Simulation summary

PBEsol + non-self-consistent spin-orbit coupling on rescaled r2SCAN geometries predicts that a free-standing 0.98 nm diameter [110] nanowire of RhAl (Pm-3m) (24 atoms per repeat, as Al12Rh12, 300 K, current along the wire) (remark: not checked against measurements) has a conductance in the ballistic limit of 5.04 G₀, a G_ballistic/A of 0.521 ×10¹⁵ S/m², a ballistic G/A as a fraction of the bulk value of 1.24 and a σ/σ_bulk (same constant τ) of 0.906.
PBEsol on rescaled r2SCAN geometries gives a free-standing 0.86 nm diameter [110] nanowire of RhSi (P213) (30 atoms per repeat, as Rh15Si15, 300 K, current along the wire) (remark: not checked against measurements; functionals differ widely on its moments; the k-mesh may miscount a channel) a ballistic conductance at -0.2 eV relative to the Fermi level of 1.52 G₀, a ballistic conductance at -0.1 eV relative to the Fermi level of 0.846 G₀, a ballistic conductance at +0.1 eV relative to the Fermi level of 0.884 G₀ and a ballistic conductance at +0.2 eV relative to the Fermi level of 1.46 G₀.
r2SCAN meta-GGA predicts that a free-standing 0.65 nm diameter [100] nanowire of Nb (Im-3m) (6 atoms per repeat, 300 K, current along the wire) (remark: not checked against measurements; magnetic here, unlike the bulk, perhaps spuriously; functionals differ widely on its moments; its moments gain little, and may vanish with more k-points) has a conductance in the ballistic limit of 6.17 G₀, a G_ballistic/A of 1.44 ×10¹⁵ S/m², a ballistic G/A as a fraction of the bulk value of 0.757, a σ/σ_bulk (same constant τ) of 0.890 and a percentage of ballistic conductance from the spin channel that dominates transport of 50 %.
PBEsol on rescaled r2SCAN geometries predicts that an unsupported nanowire of diameter 0.59 nm with its axis along [0001], made of hexagonal MoP (molybdenum monophosphide) (P-6m2, No. 187) (6 atoms per repeat, as Mo3P3, 300 K, current along the wire) (remark: not checked against measurements; very sensitive to the Fermi level) has a ballistic conductance at -0.2 eV relative to the Fermi level of 1.00 G₀, a ballistic conductance at -0.1 eV relative to the Fermi level of 1.00 G₀, a ballistic conductance at +0.1 eV relative to the Fermi level of 2.06 G₀ and a ballistic conductance at +0.2 eV relative to the Fermi level of 2.19 G₀.